Task: estimate the PBEsol on HSE06 geometries result for Na(In) in bixbyite In2O3 (Ia-3) (net charge -1, electron spin 1/2, host In site with 6 bonds to O averaging 2.18 Å, symmetry close to C1) (remark: this charge is never the stable one).
Answer: total spin population on the In atoms -0.02 electrons, total spin population on the Na atoms 0.00 electrons and total spin population on the O atoms 1.01 electrons